With r2SCAN+D3(BJ), we obtain for ordered CdTe<sub>0.5</sub>Se<sub>0.5</sub> (space group P-4m2, #115) (remark: doubtful: it includes the strain energy of another functional's geometry) a ΔH<sub>mix</sub> relative to CdTe (F-43m) and CdSe (F-43m) of 14.27 meV atom⁻¹.
With PBEsol, we obtain for Sb substituting for Te (9-fold site) in TaW3S6Te2 (space group P3m1) (1 in 6) (remark: doubtful: it includes the strain energy of another functional's geometry) a substitutional energy of 0.08 eV.
With MACE-MPA-0 (machine-learned potential), we obtain for VNbO<sub>4</sub> (space group P-42<sub>1</sub>m, #113) an elastic stiffness c44 of 74.06 GPa.
With PBE, we obtain for Ta substituting for Sn in SnSiO4 (space group I41/amd) (25% Ta) (remark: doubtful) a net magnetic moment of the simulation cell (spin only) of 0.256 μB and a largest local spin magnetic moment μ<sub>spin</sub> of 0.043 μB.
Calculations on the point defect V<sub>C</sub>[0] (site 1 of 2) in ordered Hf<sub>3</sub>Zr<sub>0.5</sub>Ti<sub>0.5</sub>CN<sub>3</sub> (space group Pm, #6) (32-atom host supercell) with PBE yield a mean radial displacement of the defect's first coordination shell (positive outward) of 0.057 Å and a largest host-atom relaxation distance of 0.066 Å.
Calculations on the point defect V<sub>Si</sub>[0] in TaSiC<sub>2</sub> (space group P6<sub>3</sub>mc, #186) (32-atom supercell, referenced to the pure elements) with revPBE (remark: doubtful: it includes the strain energy of another functional's geometry) yield a formation energy E<sub>f</sub> of 3.94 eV.
With PBE, we obtain for the point defect V<sub>Pb</sub>[0] in PbGe (space group F-43m, #216) (32-atom host supercell) an electronic density of states near the Fermi level (within about 0.4 eV) of 0.323 states/eV per atom.
Calculations on a substitutional potassium impurity at the rubidium site in tetragonal RbFe₂As₂ (space group I4/mmm, No. 139) (site fraction 1/5) with PBEsol yield an electronic density of states near the Fermi level (within about 0.4 eV) of 0.779 states/eV per atom, a spin polarisation of the electronic states near the Fermi level of -54.35 %, a net magnetic moment of the simulation cell (spin only) of 7.029 μB and a largest local spin magnetic moment μ<sub>spin</sub> of 1.196 μB.